Simulation summary

Within r²SCAN+rVV10, Ti/Cu(110) (single adatom, 1.5% biaxial compression) is found to have a place-exchange energy with a surface atom of -0.197 eV.